overlayer of NH2 on Si-terminated Mo3Si(110), cell cross-section 1.35 nm^2 by rev-vdW-DF2 (remark: not checked against measurements; the surface itself rearranges; at best metastable in rev-vdW-DF2; a forced packing, past saturation) → ΔE_f per adsorbate at 17.7 nm^-2 vs. NH3(g) and H2(g), mean 0.29 eV
SiCl(ads) on δ-Ni2Si(100), Ni termination, axes chosen so that b < a < c, cell cross-section 1.05 nm^2 by rev-vdW-DF2 (remark: not checked against measurements; at best metastable in rev-vdW-DF2) → Ē_f per adsorbate (θ = 11.5 nm⁻², zero of energy: SiH4(g), HCl(g), H2(g)) -1.27 eV
NiAl(110) slab with Al/Ni termination and a N(CH3)2 adsorbate layer, cell cross-section 0.94 nm^2 by optB88-vdW//rev-vdW-DF2 (remark: not checked against measurements; a forced packing, past saturation; may be far too high, as forms that rebuild the surface were set aside) → Ē_f per adsorbate (θ = 8.5 nm⁻², zero of energy: CH4(g), NH3(g), H2(g)) 3.43 eV
adsorbed SiF on the (110) surface of molybdenum, cell cross-section 1.12 nm^2 by RPBE//rev-vdW-DF2 → Ē_f per adsorbate (θ = 0.9 nm⁻², zero of energy: HF(g), SiH4(g), H2(g)) -2.26 eV, Ē_f per adsorbate (θ = 3.6 nm⁻², zero of energy: HF(g), SiH4(g), H2(g)) -2.30 eV, Ē_f per adsorbate (θ = 7.1 nm⁻², zero of energy: HF(g), SiH4(g), H2(g)) -2.22 eV, Ē_f per adsorbate (θ = 8.9 nm⁻², zero of energy: HF(g), SiH4(g), H2(g)) -2.06 eV, Ē_f per adsorbate (θ = 10.7 nm⁻², zero of energy: HF(g), SiH4(g), H2(g)) -1.91 eV, Ē_f per adsorbate (θ = 12.5 nm⁻², zero of energy: HF(g), SiH4(g), H2(g)) -1.65 eV
adsorbed NH2 on the (111) surface of copper, cell cross-section 0.9 nm^2 by rev-vdW-DF2 (remark: a forced packing, past saturation) → ΔE_f per adsorbate at 14.4 nm^-2 vs. NH3(g) and H2(g), mean 0.83 eV
layer of H adatoms on the (110) surface of RhAl with mixed Al-Rh termination, cell cross-section 1.01 nm^2 by rev-vdW-DF2 (remark: not checked against measurements) → adlayer formation energy per adsorbate at 1.0/nm², with gas-phase H2 as the reference state -0.49 eV, adlayer formation energy per adsorbate at 4.0/nm², with gas-phase H2 as the reference state -0.45 eV, adlayer formation energy per adsorbate at 5.9/nm², with gas-phase H2 as the reference state -0.44 eV, adlayer formation energy per adsorbate at 7.9/nm², with gas-phase H2 as the reference state -0.42 eV, adlayer formation energy per adsorbate at 11.9/nm², with gas-phase H2 as the reference state -0.31 eV, adlayer formation energy per adsorbate at 13.8/nm², with gas-phase H2 as the reference state -0.29 eV
CN adlayer on the Si-terminated MoSi2(112) surface (tetragonal phase), cell cross-section 1.24 nm^2 by optB88-vdW//rev-vdW-DF2 (remark: not checked against measurements; the surface itself rearranges; lies above a mixture of thinner and denser layers in rev-vdW-DF2; may be far too high, as forms that rebuild the surface were set aside) → Ē_f per adsorbate (θ = 12.9 nm⁻², zero of energy: CH4(g), NH3(g), H2(g)) 2.72 eV
overlayer of CHC on Si-terminated NiSi2(111), cell cross-section 1.15 nm^2 by RPBE//rev-vdW-DF2 (remark: not checked against measurements; the surface itself rearranges; lies above a mixture of thinner and denser layers in rev-vdW-DF2) → ΔE_f per adsorbate at 2.6 nm^-2 vs. CH4(g) and H2(g), mean 4.20 eV, ΔE_f per adsorbate at 3.5 nm^-2 vs. CH4(g) and H2(g), mean 4.20 eV, ΔE_f per adsorbate at 9.5 nm^-2 vs. CH4(g) and H2(g), mean 4.41 eV